compound; symmetry; system; theory; remark; work function [eV]; experiment
CaIrFeGe2; I-4m2; (100) surface, 4.1 Å film; DFT (r2SCAN); -; 3.88; -
Zr2AuAl2; P4/mbm; (100) surface, 13.1 Å film; r2SCAN+SOC; -; 3.79; -
C2 In1 Sn1 Y4; P-6m2; (11-20) slab, d_slab = 7.1 Å; vdW-DF2; -; 2.11; -
B3 C2 Gd2; Cmmm; (100) slab, d_slab = 8.5 Å; DFT (r2SCAN); -; 3.60; -
S4 Sn1 V1; C2/m; nanosheet, number of layers: 2; rVV10; -; 6.16; -
Ag1 Cu5; Cmmm; (010) slab, d_slab = 21.9 Å; r2SCAN+SOC; -; 4.43; -
Sc3P2; Pnma; (010) surface, 3.7 Å film; r2SCAN+D3(BJ)-ATM; -; 3.30; -
Pd1 Rh1 Y1 Zn1; F-43m; (110) slab, d_slab = 6.8 Å; DFT (r2SCAN); -; 3.59; -
MnPd4Al5; P4/mmm; (110) surface, 4.3 Å film; hybrid DFT (HSE06); -; 4.69; -
Hf3PtS4Te4; P2/m; sheet, 2 layers; DFT (LDA); doubtful; 5.15; -
As1 S2 Y3; P-3m1; (10-10) slab, d_slab = 6.8 Å; DFT (PBEsol); -; 3.44; -
hcp Ag; P63/mmc; (10-11) surface, 10.9 Å film; DFT (PBEsol); -; 4.44; Ag (Fm-3m): work function = 4.7 eV (mean of literature values)